Simulation summary

Q: What does LAK on r2SCAN geometries give for a Ga atom (bonded to 4 O; 3.71 Å from the defect) at interstitial H (charge -1; as a hydroxyl; nearest metals Zn at 2.4 Å, Ga at 2.4 Å, Ga at 2.5 Å, In at 2.7 Å and Zn at 2.7 Å) in melt-quenched amorphous InGaZnO4 (quench rate 270 K/ps) (remark: such values missed their lab check; a learned potential made the glass; the structure isn't a minimum in HSE06; it may ionize in a larger cell; metals trap two of the electrons, and in HSE06 such forms are almost never as stable as charge +1)?
A: The C_Q(⁷¹Ga) is -13.9 MHz.